crystal	system	functional	remark	mean ICOHP per Br-Al bond, added Br with 1 Al neighbors [eV]	mean ICOBI per Br–Al bond, added Br with 1 Al neighbours
Br/Al(110) with 1.1 Br atoms nm⁻² adsorbed on the originally clean surface	periodic surface cell, 0.90 nm² in area	r²SCAN+rVV10	from a provisional projection	-6.02	0.83
hydroxylated α-Al2O3(0001) (15.3 nm⁻² bridging OH) with 10.2 nm⁻² of the OH exchanged for Br	periodic surface cell, 1.37 nm² in area	r²SCAN+rVV10	a rebuilt layer, which a real surface needn't reach; from a provisional projection	-6.37	0.86